Q: What does r2SCAN ΔSCF on r2SCAN+rVV10 geometries give for a surface Ta atom (bonded to 5 N, and to Cl and Mo of the adsorbate; 0.4 Å below the adsorbate-free surface's top heavy atom; one of 2 alike) beside intact adsorbed MoCl5 on bare cubic TaN(100), distorted (coverage 0.65 per nm²) (remark: its lab check passed, but had no case like this; the thin slab distorts; the surface is metastable, as it has a lower form; may be in another magnetic state; the slab is probably too thin, so it may be 0.4 eV off)?
A: The Ta 4f7/2 CLS relative to the substrate component is 0.09 eV, the initial-state Ta 4f7/2 chemical shift referenced to the substrate signal is -0.04 eV and the Ta 4f7/2 core-level shift from the substrate line (final-state part only) is 0.13 eV.